compound  system  functional  remark  harmonic wavenumber of the lowest mode in the band [cm-1]  harmonic wavenumber of the highest mode in the band [cm-1]
H/Si(100)-(2×1) at 1 ML coverage (one H on each dimerized Si)  band of the Si-H stretch of SiH bonded to three Si (4 modes per cell) at the reacting site after the step Si-H* + MoCl5 → Si-MoCl4* + HCl, computational cell 1.2 nm² in area  r2SCAN+rVV10  the product may have lower forms  2178  2183
(101)-oriented alpha-cristobalite SiO₂ with 4.9 surface OCH₃ sites per nm²  band of the symmetric C-H stretch of CH3 bonded to O (8 modes per cell), computational cell 1.6 nm² in area  r2SCAN+rVV10  such values missed their lab check in r2SCAN+rVV10  2995  3005